Pca2_1 HfO2 (001) slab in vacuum (6 cation layers), polar axis c, 1×2 cell, with 2 × (OH⁻ added on the positive face and H⁺ added on the negative face), doped with 1 Si for Hf per 52 Å² cell, dopants in the middle layers | one-shot HSE06 on r2SCAN+rVV10 orbitals and geometries (remark: not checked against measurements) | dissolution energy of SiO2 (α-cristobalite) with formation of monoclinic HfO2: 1.594 eV per Si
Pca2_1 ZrO2 (001) slab in vacuum (6 cation layers), polar axis along c, 1×2 supercell (53 Å²) with 2 OH⁻ adsorbed on the positive surface and 2 H⁺ on the negative, 1 Si substituting for Zr in the positive surface's outermost cation layer | LDA on r2SCAN+rVV10 geometries (remark: not checked against measurements) | dissolution energy of SiO2 (α-cristobalite) with formation of monoclinic ZrO2: -0.011 eV per Si